Calculated properties

1. α-quartz SiO2 (P3221, #154), pair made of interstitial O and a Zr-for-Si substitution, q = -2: DFT-r2SCAN (remark: such values missed their lab check) initial-state O 1s binding-energy shift from the perfect crystal (one atom 3.6 Å from the defect's centre) -1.26 eV, initial-state O 1s binding-energy shift from the perfect crystal (one atom 3.8 Å from the defect's centre, the lower in value of 2 sorts there) -2.79 eV, initial-state O 1s binding-energy shift from the perfect crystal (one atom 3.8 Å from the defect's centre, the higher in value of 2 sorts there) -2.28 eV, initial-state O 1s binding-energy shift from the perfect crystal (one atom 4.0 Å from the defect's centre) -2.16 eV, initial-state O 1s binding-energy shift from the perfect crystal (one atom 4.7 Å from the defect's centre) -2.18 eV, initial-state O 1s binding-energy shift from the perfect crystal (one atom 4.8 Å from the defect's centre) -1.41 eV